When monoclinic Ga3Ir2Ba4 (space group C2/m) is calculated with r2SCAN, the single-crystal elastic constant C44 is 23.8 GPa, the single-crystal elastic constant C55 is 18.3 GPa, the single-crystal elastic constant C66 is 20.0 GPa, the single-crystal elastic constant C15 is -1.6 GPa, the single-crystal elastic constant C25 is -2.2 GPa and the single-crystal elastic constant C35 is 6.5 GPa.
When trigonal Cu2LaBaAs2 (space group P-3m1) is calculated with r2SCAN, the single-crystal elastic constant C11 is 147 GPa, the single-crystal elastic constant C12 is 46.7 GPa, the single-crystal elastic constant C13 is 39.2 GPa, the single-crystal elastic constant C33 is 118 GPa, the single-crystal elastic constant C44 is 40.9 GPa and the single-crystal elastic constant C14 is 3.2 GPa.
When tetragonal Sn2CdMgP4 (space group I-4) is calculated with r²SCAN+rVV10, the single-crystal elastic constant C11 is 92.0 GPa, the single-crystal elastic constant C12 is 52.4 GPa, the single-crystal elastic constant C13 is 53.8 GPa, the single-crystal elastic constant C33 is 88.6 GPa, the single-crystal elastic constant C44 is 41.5 GPa and the single-crystal elastic constant C66 is 39.5 GPa.
When TaFeNiIr (space group Pmmm) is calculated with r2SCAN, the single-crystal elastic constant C11 is 312 GPa, the single-crystal elastic constant C12 is 199 GPa, the single-crystal elastic constant C13 is 175 GPa, the single-crystal elastic constant C22 is 361 GPa, the single-crystal elastic constant C23 is 207 GPa and the single-crystal elastic constant C33 is 417 GPa.
When orthorhombic ScY3Te4 (space group Cmmm) is calculated with r²SCAN+rVV10, the single-crystal elastic constant C44 is 12.1 GPa, the single-crystal elastic constant C55 is 78.3 GPa and the single-crystal elastic constant C66 is 11.5 GPa.
When Mg2PdGa3 (space group Pmm2) is calculated with r2SCAN, the single-crystal elastic constant C44 is 49.3 GPa, the single-crystal elastic constant C55 is 6.7 GPa and the single-crystal elastic constant C66 is 20.3 GPa.
We ran r²SCAN+rVV10 on monoclinic C14H10Cl4 (space group P2_1) and found that its single-crystal elastic constant C44 is 5.4 GPa, its single-crystal elastic constant C55 is 3.3 GPa, its single-crystal elastic constant C66 is 7.8 GPa, its single-crystal elastic constant C15 is -0.3 GPa, its single-crystal elastic constant C25 is 0.4 GPa and its single-crystal elastic constant C35 is -2.9 GPa.
We ran r²SCAN+rVV10 on rhombohedral Al2CoSe4 (space group R-3m) and found that its single-crystal elastic constant C11 is 102 GPa, its single-crystal elastic constant C12 is 35.6 GPa, its single-crystal elastic constant C13 is 12.7 GPa, its single-crystal elastic constant C33 is 49.5 GPa, its single-crystal elastic constant C44 is 10.9 GPa and its single-crystal elastic constant C14 is -1.8 GPa.
When ScHfIr2 (space group P4/mmm) is calculated with r2SCAN, the single-crystal elastic constant C11 is 295 GPa, the single-crystal elastic constant C12 is 108 GPa, the single-crystal elastic constant C13 is 146 GPa, the single-crystal elastic constant C33 is 281 GPa, the single-crystal elastic constant C44 is 82.7 GPa and the single-crystal elastic constant C66 is 72.5 GPa.
We ran r2SCAN on orthorhombic Co2Nb2TaZr (space group Fmm2) and found that its single-crystal elastic constant C11 is 287 GPa, its single-crystal elastic constant C12 is 134 GPa, its single-crystal elastic constant C13 is 127 GPa, its single-crystal elastic constant C22 is 246 GPa, its single-crystal elastic constant C23 is 202 GPa and its single-crystal elastic constant C33 is 255 GPa.
We ran r2SCAN on orthorhombic Tl5Nd3 (space group Cmcm) and found that its single-crystal elastic constant C44 is 20.4 GPa, its single-crystal elastic constant C55 is 26.1 GPa and its single-crystal elastic constant C66 is 26.3 GPa.
When hexagonal SnKAs (space group P6_3mc) is calculated with r²SCAN+rVV10, the single-crystal elastic constant C11 is 63.9 GPa, the single-crystal elastic constant C12 is 20.4 GPa, the single-crystal elastic constant C13 is 17.2 GPa, the single-crystal elastic constant C33 is 44.6 GPa and the single-crystal elastic constant C44 is 19.1 GPa.
When rhombohedral Al4PdLaGe2 (space group R-3m) is calculated with r2SCAN, the single-crystal elastic constant C11 is 167 GPa, the single-crystal elastic constant C12 is 53.5 GPa, the single-crystal elastic constant C13 is 47.6 GPa, the single-crystal elastic constant C33 is 164 GPa, the single-crystal elastic constant C44 is 45.4 GPa and the single-crystal elastic constant C14 is 13.1 GPa.
When triclinic C8H8Ag2N4O5S (space group P-1) is calculated with r²SCAN+rVV10, the single-crystal elastic constant C44 is 12.8 GPa, the single-crystal elastic constant C55 is 19.9 GPa, the single-crystal elastic constant C66 is 4.2 GPa, the single-crystal elastic constant C14 is -1.3 GPa, the single-crystal elastic constant C15 is 8.3 GPa and the single-crystal elastic constant C16 is -1.6 GPa.
When CaBi2Ta2O9 (space group C2/m) is calculated with r2SCAN, the single-crystal elastic constant C44 is 15.8 GPa, the single-crystal elastic constant C55 is 78.5 GPa, the single-crystal elastic constant C66 is 115 GPa, the single-crystal elastic constant C15 is -36.6 GPa, the single-crystal elastic constant C25 is -23.9 GPa and the single-crystal elastic constant C35 is -49.7 GPa.
We ran r2SCAN on monoclinic Pr2OSe2 (space group P2_1/c) and found that its single-crystal elastic constant C11 is 120 GPa, its single-crystal elastic constant C12 is 59.7 GPa, its single-crystal elastic constant C13 is 45.6 GPa, its single-crystal elastic constant C22 is 117 GPa, its single-crystal elastic constant C23 is 64.2 GPa and its single-crystal elastic constant C33 is 129 GPa.
We ran r2SCAN on orthorhombic CuRh5Mg6 (space group Immm) and found that its single-crystal elastic constant C44 is 78.6 GPa, its single-crystal elastic constant C55 is 44.1 GPa and its single-crystal elastic constant C66 is 78.0 GPa.
When orthorhombic PtCoO4 (space group Fdd2) is calculated with r²SCAN+U, the single-crystal elastic constant C44 is 128 GPa, the single-crystal elastic constant C55 is 110 GPa and the single-crystal elastic constant C66 is 217 GPa.
We ran r²SCAN+rVV10 on monoclinic C10H8O6Zn (space group C2/c) and found that its single-crystal elastic constant C46 is -3.3 GPa.
When B2 CoSc is calculated with r2SCAN, the single-crystal elastic constant C11 is 204 GPa, the single-crystal elastic constant C12 is 49.7 GPa and the single-crystal elastic constant C44 is 60.1 GPa.
We ran r²SCAN+rVV10 on rhombohedral Zr5As2Te4 (space group R-3m) and found that its single-crystal elastic constant C11 is 123 GPa, its single-crystal elastic constant C12 is 40.3 GPa, its single-crystal elastic constant C13 is 35.3 GPa, its single-crystal elastic constant C33 is 81.9 GPa, its single-crystal elastic constant C44 is 30.1 GPa and its single-crystal elastic constant C14 is 8.2 GPa.
When triclinic C9H9Cl2NO (space group P-1) is calculated with r²SCAN+rVV10, the single-crystal elastic constant C45 is 1.5 GPa, the single-crystal elastic constant C46 is 2.0 GPa and the single-crystal elastic constant C56 is 3.4 GPa.
When trigonal Cr2MgSrO8 (space group P-3m1) is calculated with r2SCAN, the single-crystal elastic constant C11 is 124 GPa, the single-crystal elastic constant C12 is 61.5 GPa, the single-crystal elastic constant C13 is 43.2 GPa, the single-crystal elastic constant C33 is 92.5 GPa, the single-crystal elastic constant C44 is 26.0 GPa and the single-crystal elastic constant C14 is 13.9 GPa.
When orthorhombic AgIr5Y6 (space group Immm) is calculated with r2SCAN, the single-crystal elastic constant C11 is 195 GPa, the single-crystal elastic constant C12 is 101 GPa, the single-crystal elastic constant C13 is 88.2 GPa, the single-crystal elastic constant C22 is 168 GPa, the single-crystal elastic constant C23 is 100 GPa and the single-crystal elastic constant C33 is 197 GPa.